Compound  Space group  Case  Functional  Result
GaAl₂BSb₄  Pm  -  DFT (PBEsol)  speed of sound (shear waves, polycrystal) 2.671 km s⁻¹; ΘD (elastic) 298.8 K
MoW3  Immm  +2% biaxial strain in the (010) plane  r2SCAN meta-GGA  lowest ω_opt(Γ) (< 0 if imaginary) 114.3 1/cm
TaV₃Pd₄  I4mm  -  PET-OMat-S (machine-learned potential)  speed of sound (shear waves, polycrystal) 1.784 km s⁻¹; ΘD (elastic) 244.1 K
TaW5  Cmmm  -2.4% uniaxial strain along [001]  r2SCAN meta-GGA  mean density of states in a window of roughly ±0.2 eV centred on EF 0.333 states/eV per atom; E(ε) − E(0) 10.47 meV atom⁻¹; longitudinal stress in uniaxial tension (+) or compression (−) -8.748 GPa